- Fe2Ge (I4/mmm, #139), (101)-oriented surface, 11.3 Å film: GGA-PBEsol density of states within about 0.2 eV of the Fermi level 0.743 states/eV per atom, spin polarisation near the Fermi level -24.84 %, largest spin moment on one atom 2.433 μB
- Ti2PtCuAl2 (P-6m2), (11-20) surface, 8.7 Å film: MS-B86bl (remark: doubtful: it includes the strain energy of another functional's geometry) surface energy 1.84 J/m²
- FeB (Cmcm, #63), substitutional Au on the Fe site, 1 in 12: GGA-PBEsol (remark: doubtful: it relaxed to a cell whose proportions differ from the given one's by over 8%) density of states within about 0.4 eV of the Fermi level 0.761 states/eV per atom, spin polarisation near the Fermi level -45.73 %, net spin moment of the cell 8.963 μB, largest spin moment on one atom 1.164 μB
- AlOsO4 (P2_1/c, #14): r²SCAN lattice constant a 5.331 Å, lattice constant b 4.489 Å, lattice constant c 5.379 Å, density 7.875 g/cm³, mean distance to the nearest neighbour 1.902 Å, β of the conventional cell 112.9 °
- NbSi7C8 (P-4m2, #115), neutral vacant Nb site, 64-atom cell: optB88-vdW density of states within about 0.4 eV of the Fermi level 0.139 states/eV per atom
- MnCsBr3 (P6_3/mmc, #194): DD-r2SCANH (remark: not the ground state) computed widest gap near the Fermi level 5.588 eV, computed gap between filled and empty levels 5.588 eV, largest spin moment on one atom 4.601 μB; vs experiment: ordered moment = 3.5 μB (CsNiCl3 type, for Mn, 4.5 K)
- HgMgTe2 (P3m1, #156): SCAN (remark: doubtful: the gap is so narrow that the bands may be inverted) hole mass (harmonic mean over directions) 0.092 m_e
- Ru2BiLaO6 (R3, #146): HSE (remark: doubtful: the cells may be in different spin or electronic states, so their differences needn't come from the stated change) density of states within about 0.4 eV of the Fermi level 0.415 states/eV per atom
- VTaSi (Pnma, #62), (001)-oriented surface, 7.8 Å film: r²SCAN work function 4.44 eV
- M-type TaGdO4, (010)-oriented surface, 5.5 Å film: HSE electron affinity 2.37 eV
- CuIrLaCa (Amm2, #38), (010)-oriented surface, 10.1 Å film: r²SCAN work function 3.24 eV
- WLi2O4-IV (C2/c, #15), (100)-oriented surface, 9.8 Å film: HSE electron affinity 1.54 eV
- Pt2ZrHfLa2 (Ibam, #72), (001)-oriented surface, 9.3 Å film: r²SCAN density of states within about 0.2 eV of the Fermi level 1.036 states/eV per atom
- NiRuSc2 (Fm-3m, #225): PET-OMat-S (machine-learned potential) longitudinal speed of sound in a polycrystal 5.473 km/s, transverse speed of sound in a polycrystal 2.836 km/s, elastic Debye temperature 373.4 K
- Sn2ScBa3O9 (P-3m1, #164), substitutional F on the O site (next to 2 Sn), 1 in 18: GGA-PBEsol substitution energy -2.70 eV
- NiSbO4 (I4_1md, #109): r²SCAN density of states within about 0.4 eV of the Fermi level 0.119 states/eV per atom, spin polarisation near the Fermi level 95.11 %, largest spin moment on one atom 1.034 μB